Calculated properties

crystal; space group; case; method; remark; result
O vacancy with added NH near the interface of amorphous HfO2 on amorphous SiO2; -; 5.5 Å into the amorphous SiO2 from interface 1; r2SCAN; "one site in one model; this method missed its lab check"; "relaxed N-H bond length, charge 0 1.011 angstrom; ν̃_harm(N-H), charge state 0 3486 1/cm; N-H stretching-mode wavenumber including anharmonicity, charge state 0 3306 1/cm; harmonic ν(N-D) at q = 0 2547 1/cm; anharmonic N-deuterium stretching vibrational frequency in the 0 charge state 2451 1/cm"
Nb; Im-3m; free-standing 0.46 nm diameter [100] nanowire, 3 atoms per repeat; RPBE on rescaled r²SCAN geometries; functionals differ widely on its moments; max. site magnetic moment 0.00 μ_B
gallium monoarsenide (GaAs); -; gallium-arsenic pair (Ga_As–As_Ga), charge +1, spin 1/2, about Cs symmetry, nucleus: Ga with 4 As at 2.45 to 2.47 Å, 6.17 Å from the atom with the most spin, mean of 2 alike; PBEsol on HSE06 geometries; "probably depends on the cell's size; sensitive to the k-mesh"; N↑ − N↓ in the atom's Voronoi cell 0.017 electrons
heavily doped SiGe (F-43m) with 3.12% substitution of Ge by Mn ([Mn] = 7.3×10²⁰ cm⁻³); -; ordered alloy, periodic array of neutral dopants, at the undoped r2SCAN lattice, no spin-orbit coupling; HSE06 on r²SCAN geometries; not checked against measurements; "shift of the conduction band minimum on doping, referenced to the host atomic cores 0.041 eV; spectral weight retained by the conduction band edge 91 %; Mn character at the bottom of the conduction band 6.6 %; spin splitting at the bottom of the conduction band (E_minority − E_majority) -0.103 eV"
amorphous In-Ga-Zn oxide (In:Ga:Zn = 5:1:6); -; O atom (bonded to 2 In and 1 Zn at 1.92 to 2.07 Å), defect-free, quenched sample 5; HSE06 on r²SCAN geometries; "such values missed their lab check; a learned potential made the glass"; oxygen-17 quadrupolar coupling C_Q 3.90 MHz
In-Ga-O in the amorphous phase (In:Ga at. ratio 1:1); -; "In atom (bonded to 5 O; 3.36 Å from the defect) at an O vacancy with one H 4.3 Å away (charge -1; as H on metal; the missing O was bonded to 1 In and 2 Ga; the metals nearest to the vacant site are Ga at 1.6 Å, Ga at 1.7 Å, In at 1.8 Å, Ga at 2.7 Å and Ga at 4.2 Å)"; LAK on r²SCAN geometries; "such values missed their lab check, which had only other elements; a learned potential made the glass; metals trap two of the electrons, and in HSE06 such forms are almost never as stable as charge +1"; quadrupole coupling constant C_Q of ¹¹⁵In -219 MHz
non-crystalline Al2O3 with F, in reconstructed form; -; one impact of a neutral 15 eV Ar atom, incident along the normal, aimed at a point 0.1 Å from the highest atom, which is F, on a line that passes 0.07 Å from F 1.3 Å above the top and 0.98 Å from Al at the top, slab at 0 K; r²SCAN molecular dynamics; "the total energy wasn't well conserved; one trajectory, not a mean; a learned potential made the glass"; "kinetic energy of the retained atoms at the end of the 452 fs run 3.41 eV; final ΔE_pot (t = 452 fs) 4.65 eV; heat carried away to the surrounding material via damping during the entire 452 fs simulation 7.20 eV"
moly disilicide (MoSi2); I4/mmm, no. 139; rhenium on the molybdenum site (Re_Mo); r2SCAN; -; "net Bader charge of rhenium -0.67 e; local magnetic moment on Re 0 μ_B; relaxation volume ΔV_rel -1.7 Å^3; shortest rhenium-silicon distance 2.61 angstrom; shortest rhenium-molybdenum distance 3.18 angstrom"
amorphous InGaZnO4 with 6.9 OH groups/nm²; -; "C atom (in C6H14O2Ti; bonded to H, O and 2 C; one of 2 alike) of the adsorbed product of the step O-H* + O-Ti(OiPr)3* → (O)2Ti(OiPr)2* + iPrOH (earlier: Ti(OiPr)4 binds at O-H and loses OiPr as iPrOH), coverage 0.86 per nm²"; r²SCAN ΔSCF on r²SCAN+rVV10 geometries; "its lab check passed, but had no case like this; one small patch, and a learned potential made the glass; the surface is metastable, as it has a lower form; the product may have lower forms"; C 1s core ionization energy (relative to the vacuum level of the surface with no adsorbate, calibrated using one experimental peak) 291.28 eV
β-gallium sesquioxide; C2/m, no. 12; iridium on the gallium site (Ir_Ga), charge +2, spin 1, on the Ga site with 6 O at a mean 2.00 Å, about Cs symmetry, nucleus: O with 1 Ir at 1.93 Å and 3 Ga at 1.94 to 2.22 Å, 1.93 Å from the atom with the most spin; r²SCAN on HSE06 geometries; in a test radical the isotropic part was over 25% off the all-electron value; "Fermi contact hyperfine coupling a_iso of ¹⁷O -7.19 MHz; A_dip(¹⁷O) (A∥ = A_iso + 2A_dip) 4.63 MHz"
Ge(100)-(2×1):H with one H per dimer atom; -; etch step (*Ge)2(*GeH)GeH + HF(g) + H2O(g) → (*Ge)2GeHF + *GeH2 + H2O(g) (HF breaking the Ge-Ge dimer bond, with H2O as the proton's relay), 1.28 nm² cell; RPBE//r²SCAN+rVV10; r2SCAN+rVV10 missed its lab check on barriers; energy barrier from the adsorbed reactants to the transition state 1.35 eV
zirconium (Zr); P63/mmc, no. 194; in shear on (0001) along [1-100], other stresses relaxed; r2SCAN; -; "Zr–Zr distance for the most elongated Zr–Zr neighbor pair under 15.8% shear strain 3.508 angstrom; Zr–Zr distance for the most elongated Zr–Zr neighbor pair under 17.5% shear strain 3.559 angstrom; Zr–Zr distance for the most elongated Zr–Zr neighbor pair under 19.2% shear strain 3.614 angstrom; Zr–Zr distance for the most elongated Zr–Zr neighbor pair under 21% shear strain 3.684 angstrom"
clean (110) surface of molybdenum; -; one impact of a neutral 25 eV Kr atom, incident along the normal, aimed at a point 0.1 Å from the highest Mo atom, on a line that passes 0.10 Å from Mo at the top and 1.47 Å from Mo 2.1 Å below the top, slab at 0 K, at the moment of the greatest force on the projectile; r2SCAN; "not checked against measurements; one trajectory, not a mean"; potential energy U, with U = 0 for the slab at rest and the projectile infinitely far away 14.85 eV
amorphous SiO2 with 1.4 free OH per nm²; -; etch step (*O)3Si(OH) + HF(g) + NH3(g) → (*O)3SiF + H2O(g) + NH3(g) (HF replacing OH, with NH3 as the proton's relay), at the Si that starts bonded to O at 1.62, O at 1.63, O at 1.65 and O at 1.66 Å, whose 1.62 Å bond breaks, 1.45 nm² cell; transition-state theory on HSE06-D3(BJ)//r²SCAN+rVV10; "r2SCAN+rVV10 missed its lab check on barriers; a lower path may exist; one patch of a glass that a learned potential made; one site of one small amorphous model; the products lie above the transition state; the surface is metastable, as it has a lower form"; "log10 of the elementary-step rate constant in s⁻¹ from the adsorbed state at T = 25 °C 0.0; log10 of the elementary-step rate constant in s⁻¹ from the adsorbed state at T = 250 °C 5.8; log10 of the elementary-step rate constant in s⁻¹ from the adsorbed state at T = 600 °C 9.0"
In-Zn-O in the amorphous phase (In:Zn at. ratio 1:5); -; "O atom (bonded to 4 Zn; 3.45 Å from the defect) at an O vacancy (charge +2; the missing O was bonded to 4 Zn; nearest metals Zn at 1.7 Å, Zn at 2.4 Å, Zn at 2.7 Å, Zn at 2.9 Å and In at 3.1 Å)"; LAK on r²SCAN geometries; "such values missed their lab check; a learned potential made the glass; includes a lasting rearrangement of the glass"; oxygen-17 quadrupolar coupling C_Q 1.66 MHz
interstitial silver near the interface between amorphous Al2O3 and the underlying amorphous InGa3Zn2O8; -; 1.5 Å into the amorphous InGa3Zn2O8 from interface 2, bonded to 4 O at charge +3, bonded to 3 O + 1 Zn at charge +1, Fermi level at the VBM of amorphous InGa3Zn2O8, against fcc Ag; HSE06; "one site in one model; includes a wider rearrangement of the stack; a hybrid's energy for a metal is a doubtful reference; not checked against measurements"; defect formation energy in charge state +1 -1.32 eV